First-principles data

Q: What does r²SCAN give for a lattice Hf atom given an initial recoil energy in hafnium oxide (HfO₂) (monoclinic (baddeleyite), β = 99° with a < b < c, 7-coordinated by O, N = 192, T = 0 K, recoil roughly 3° off a bond, away from that neighbour, 16° from the direction to a bonded neighbour, 68° from the c axis, 0.6 Å miss distance from the O atom 2.1 Å ahead, one trajectory, recoil energy 61.6 eV) (remark: not checked against measurements)?
A: The excess potential energy ΔE_pot over the pristine lattice at the trajectory's highest-energy snapshot is 42.58 eV.

Task: estimate the RPBE on r2SCAN geometries result for a recoiling As atom in InGaAs2 (CuAu-ordered zinc blende structure, bonded to 2 Ga and 2 In, 144-atom cell at 0 K, kicked along [1 -0.03 0.14], 47° from pointing at a bonded neighbour, on a line that passes 1.8 Å from the Ga atom 4.5 Å ahead, one trajectory after a recoil of 11.9 eV) (remark: not checked against measurements).
Answer: excess potential energy ΔE_pot over the pristine lattice at the trajectory's highest-energy snapshot 8.60 eV

Task: estimate the r²SCAN result for a lattice Ga atom given an initial recoil energy in gallium nitride (GaN) in P6₃mc (wurtzite, PKA bonded to 4 N, 192-atom supercell at 0 K, recoil along [-0.52 1 -0.48 0.13], 41° from the nearest bond direction, impact parameter 0.5 Å to the Ga atom 3.2 Å ahead, single trajectory at 46.9 eV recoil energy) (remark: not checked against measurements).
Answer: excess potential energy ΔE_pot over the pristine lattice at the trajectory's highest-energy snapshot 37.03 eV

Task: estimate the r2SCAN molecular dynamics result for a recoiling Al atom in AlN in P63mc (wurtzite structure, bonded to 4 N, 192-atom cell at 0 K, kicked about 3° off [000-1], 69° from pointing at a bonded neighbour, on a line that passes 0.2 Å from the N atom 3.1 Å ahead, one trajectory after a recoil of 106 eV).
Answer: E_pot(t = 3.27 fs) − E_pot(perfect crystal) 3.75 eV, E_pot(t = 4.93 fs) − E_pot(perfect crystal) 8.21 eV, E_pot(t = 7.05 fs) − E_pot(perfect crystal) 27.15 eV, E_pot(t = 10.8 fs) − E_pot(perfect crystal) 36.99 eV, E_pot(t = 16.19 fs) − E_pot(perfect crystal) 25.74 eV and E_pot(t = 23.91 fs) − E_pot(perfect crystal) 53.47 eV

Q: What does PBEsol on r2SCAN geometries give for a lattice O atom given an initial recoil energy in indium gallium zinc oxide (InGaZnO₄) (layered Ga/Zn-ordered structure (b < a < c), PKA bonded to 2 Ga and 2 Zn, 182-atom supercell at 0 K, recoil along [1 -0.3 -0.75], 42° from aiming at a bonded neighbour, passing 0.3 Å from the O atom 2.6 Å ahead, one trajectory after a 24.8 eV recoil) (remark: not checked against measurements; may be off, as a trajectory didn't conserve energy well; may depend on the k-points and the cell's size)?
A: The excess potential energy ΔE_pot over the pristine lattice at the trajectory's highest-energy snapshot is 14.64 eV.

Q: What does HSE06 on r2SCAN geometries give for a recoiling S atom in WS2 (2H polytype, bonded to 3 W, 150-atom cell at 0 K, at r2SCAN+rVV10's lattice, kicked about 3° off [0001], 47° from pointing at a bonded neighbour, on a line that passes 0.2 Å from the S atom 3.1 Å ahead, one trajectory after a recoil of 35.7 eV) (remark: not checked against measurements; may be off, as a trajectory didn't conserve energy well)?
A: The excess potential energy ΔE_pot over the pristine lattice at the trajectory's highest-energy snapshot is 29.85 eV.

Task: estimate the r2SCAN molecular dynamics result for a recoiling B atom in BN in F-43m (bonded to 4 N, 184-atom cell at 0 K, kicked about 3° off [111], 3° from pointing at a bonded neighbour, on a line that passes 0.1 Å from the N atom 1.6 Å ahead, one trajectory after a recoil of 39.1 eV).
Answer: E_pot(t = 23.12 fs) − E_pot(perfect crystal) 24.57 eV, E_pot(t = 35.03 fs) − E_pot(perfect crystal) 29.48 eV, E_pot(t = 51.66 fs) − E_pot(perfect crystal) 25.23 eV, E_pot(t = 78.57 fs) − E_pot(perfect crystal) 24.94 eV and E_pot(t = 114.45 fs) − E_pot(perfect crystal) 22.61 eV

Q: What does r2SCAN molecular dynamics give for a lattice Te atom given an initial recoil energy in Sb₂Te₃ (tetradymite structure, primary knock-on with 6 Sb bonds, 140 atoms at 0 K, r2SCAN+rVV10 cell, initial momentum along [0.07 -1 0.93 0.13], 47° from the nearest bonded neighbour, 1.9 Å impact parameter on the Te atom 4.0 Å ahead, recoil energy 13.1 eV, single run)?
A: The E_pot(t = 80.19 fs) − E_pot(perfect crystal) is 7.07 eV, the E_pot(t = 120 fs) − E_pot(perfect crystal) is 7.89 eV, the E_pot(t = 176.9 fs) − E_pot(perfect crystal) is 9.31 eV, the E_pot(t = 266.9 fs) − E_pot(perfect crystal) is 9.54 eV, the E_pot(t = 394.4 fs) − E_pot(perfect crystal) is 9.49 eV and the E_pot(t = 589.4 fs) − E_pot(perfect crystal) is 7.81 eV.

Q: What does PBEsol on r2SCAN geometries give for a lattice N atom given an initial recoil energy in Si₃N₄ (β-Si₃N₄, PKA on a threefold axis and bonded to 3 Si, 182-atom supercell, 0 K, recoil direction ~3° from [101̄0], 6° from the direction to a bonded neighbor, impact parameter 0.2 Å with the Si atom 1.7 Å ahead, single trajectory, recoil energy 46.9 eV) (remark: not checked against measurements)?
A: The excess potential energy ΔE_pot over the pristine lattice at the trajectory's highest-energy snapshot is 34.31 eV.

Q: What does r²SCAN give for a lattice Mo atom given an initial recoil energy in molybdenum sulfide (MoS₂) (2H phase, one run with a 42.8 eV PKA bonded to 6 S atoms, 150-atom cell at 0 K, r2SCAN+rVV10 lattice constants, PKA launched ~3° off [1̄010] and 38° from the vector to a bonded neighbour, aimed 1.5 Å wide of the S atom 1.9 Å in front) (remark: not checked against measurements)?
A: The excess potential energy ΔE_pot over the pristine lattice at the trajectory's highest-energy snapshot is 33.98 eV.